Calculated properties

Calculations on Zn(IO3)2·2H2O (#2) with r2SCAN+rVV10 yield an elastic constant C11 of 50.3 GPa, an elastic constant C12 of 20.0 GPa, an elastic constant C13 of 32.1 GPa, an elastic constant C22 of 56.5 GPa, an elastic constant C23 of 25.0 GPa and an elastic constant C33 of 96.2 GPa.
Calculations on the silver nickel vanadium selenide AgNi2VSe4 (#111) with r²SCAN yield a largest spin magnetic moment in an atom-centered sphere of 0.76 Bohr magnetons.